Simulation summary

NH3-assisted aqueous reaction Si(OSiH3)2(NH2)-NHSiH3 + H2O (Si–N cleavage, Si oxynitride cluster model), 3 additional explicit water molecules, 1 M etchant, associative mechanism / r²SCAN-D4/SMD//B3LYP-D4 (remark: this method missed its lab check) / Gibbs energy of the fourth transition state relative to the separated reactants (H transfer, 25 °C): 26.6 kJ/mol / Gibbs energy of the fourth intermediate relative to the separated reactants (adduct, 25 °C): 17.2 kJ/mol / Gibbs energy of the fifth transition state relative to the separated reactants (Si-N breaks, 25 °C): 21.9 kJ/mol / Gibbs energy of the product complex relative to the separated reactants (25 °C): -24.6 kJ/mol
aqueous PAA + HF oxidation of the Ge–Si bond of Ge(OH)3–SiH3, a SiGe cluster model, stepwise oxidation by 1 molar preassociated etchant with 3 added explicit waters / ωB97M-V/C-PCM//B3LYP-D4 (remark: this method missed its lab check) / Gibbs energy of the fourth transition state relative to the separated reactants (Ge-Si breaks, 25 °C): 50.9 kJ/mol / Gibbs energy of the fourth intermediate relative to the separated reactants (with the bond broken and nothing in its place, 25 °C): -28.8 kJ/mol / Gibbs energy of the fifth intermediate relative to the separated reactants (with the bond broken and nothing in its place, 25 °C): -27.9 kJ/mol / Gibbs energy of the sixth intermediate relative to the separated reactants (with the bond broken and nothing in its place, 25 °C): -19.5 kJ/mol / Gibbs energy of the seventh intermediate relative to the separated reactants (with the bond broken and nothing in its place, 25 °C): -18.3 kJ/mol / Gibbs energy of the eighth intermediate relative to the separated reactants (with the bond broken and nothing in its place, 25 °C): -14.1 kJ/mol
breaking of the germanium-oxygen (Ge-O) bond of the GeO2 model cluster Ge(OH)3-OGe(OH)3 by ethanedioic acid in water, 3 additional explicit water molecules, 1 M etchant, associative mechanism / ωB97M-V/C-PCM//B3LYP-D4 (remark: this method missed its lab check) / Gibbs energy of the fourth transition state relative to the separated reactants (H transfer, 25 °C): 23.1 kJ/mol / Gibbs energy of the fourth intermediate relative to the separated reactants (adduct, 25 °C): 11.5 kJ/mol / Gibbs energy of the fifth transition state relative to the separated reactants (2 H transfers, 25 °C): 38.1 kJ/mol / Gibbs energy of the fifth intermediate relative to the separated reactants (adduct, 25 °C): 32.4 kJ/mol / Gibbs energy of the product complex relative to the separated reactants (25 °C): 19.4 kJ/mol
aqueous cleavage of the Si-P bond of SiH2(OH)-PH2 (a cluster model of phosphorus-doped silicon) by HF with H3O⁺, microsolvated by 3 additional H2O, c(preassociated etchant) = 1 mol/L, associative path / ωB97M-V/SMD//B3LYP-D4 (remark: this method missed its lab check) / Gibbs energy of the fourth transition state relative to the separated reactants (Si-P breaks, Si-O breaks and H transfer, 25 °C): -10.0 kJ/mol / Gibbs energy of the product complex relative to the separated reactants (25 °C): -73.5 kJ/mol
wet-etch step in which aqueous OH⁻ breaks the Si-N bond of the SiCN cluster model SiF3-NHSi(CH3)3, 3 additional explicit water molecules, 1 M etchant, associative mechanism / r²SCAN-D4/SMD//B3LYP-D4 (remark: this method missed its lab check) / Gibbs energy of the fourth transition state relative to the separated reactants (Si-N breaks, 25 °C): -27.2 kJ/mol / Gibbs energy of the product complex relative to the separated reactants (25 °C): -85.7 kJ/mol
aqueous SiF3-OSiH3 + H3PO4 reaction (Si–O cleavage, SiO2 cluster model), 4 additional explicit water molecules, 1 M etchant, associative mechanism / ωB97M-V/C-PCM//B3LYP-D4 (remark: this method missed its lab check) / Gibbs energy of the fourth transition state relative to the separated reactants (H transfer, 25 °C): 34.3 kJ/mol / Gibbs energy of the fourth intermediate relative to the separated reactants (adduct, 25 °C): 23.2 kJ/mol / Gibbs energy of the fifth transition state relative to the separated reactants (Si-O breaks, 25 °C): 48.9 kJ/mol / Gibbs energy of the product complex relative to the separated reactants (25 °C): 40.4 kJ/mol
wet-etch step in which aqueous OH⁻ breaks the Si-N bond of the SiCN cluster model SiF3-NHCH3, 3 additional explicit water molecules, 1 M etchant, associative mechanism / LC-ωPBE-D3(BJ)/SMD//B3LYP-D4 (remark: this method missed its lab check) / Gibbs energy of the fourth transition state relative to the separated reactants (Si-N breaks, 25 °C): -48.3 kJ/mol / Gibbs energy of the product complex relative to the separated reactants (25 °C): -104.8 kJ/mol
aqueous SiF3-NHSi(CH3)3 + HF reaction (Si–N cleavage, SiCN cluster model), 3 additional explicit water molecules, 1 M etchant, associative mechanism / ωB97M-V/C-PCM//B3LYP-D4 (remark: this method missed its lab check) / Gibbs energy of the fourth transition state relative to the separated reactants (Si-N breaks and H transfer, 25 °C): 29.4 kJ/mol / Gibbs energy of the product complex relative to the separated reactants (25 °C): -75.0 kJ/mol
Si-O hydrolysis aided by H2PO4⁻ (aqueous, SiO2 modeled as the cluster Si(OSiH3)3-OH), 3 additional explicit water molecules, 1 M etchant, associative mechanism / PBE0-D3(BJ)/SMD//B3LYP-D4 (remark: this method missed its lab check) / Gibbs energy of the fourth transition state relative to the separated reactants (Si-O breaks, 25 °C): 58.4 kJ/mol / Gibbs energy of the product complex relative to the separated reactants (25 °C): 15.8 kJ/mol